First-principles data

Crystal; Symmetry; Case; Method; Calculated HOMO-LUMO energy gap ΔE_HL [eV]
orthorhombic InNOZn; Pmc21; -; rMS-RPBEl; 0.000
cubic CaGeLi2; Fm-3m; V(Li)⁰, 64-atom simulation cell; optB86b-vdW; 0.000